Computed values

Calculations on a neutral vacant tantalum site (14-fold site) in tetragonal Ta3W4 (I4/mmm) (35-atom supercell, Ta-rich conditions) with r2SCAN yield a ΔEf of 4.4 eV.

With optB86b-vdW, we obtain for an ultrathin sheet of rhombohedral Sb3Se4 (R-3m) (layer count 2) a density of states within about 0.2 eV of the Fermi energy of 0.383 states/eV per atom.

Calculations on a neutral S vacancy (site 3 of 7) in W3SnS7Se (P3m1) (36-atom cell) with HSE06 (remark: doubtful: the cells may differ in a second way, such as a distortion that only some of them made, so their differences needn't come from the stated change) yield a density of states within about 0.4 eV of the Fermi energy of 0.010 states/eV per atom.

With r2SCAN, we obtain for a neutral Br interstitial in SrClBr (P4/nmm) (24-atom cell) a total magnetic moment per cell of 1 μB and a largest local magnetic moment (spin contribution) of 0.388 μB.

With mTASK, we obtain for monoclinic AuAlS2 (001) (C2/c) (8.8-Å-thick slab) an IP of 5.8 eV.

With MACE-MPA-0 (machine-learned potential), we obtain for hexagonal Pt3Pd (P6_3/mmc) a mean atomic volume of 16 Å³ per atom.

Calculations on an ultrathin sheet of monoclinic WMoS2Te2 (P2/m) (thickness 1 layer) with rVV10 (remark: doubtful) yield an E_vac − E_CBM of 3.4 eV.

With PBEsol, we obtain for trigonal Mn2Rh3Sb (10-10) (P-3m1) (7.5-Å-thick slab) a surface energy σ of 1.8 J/m².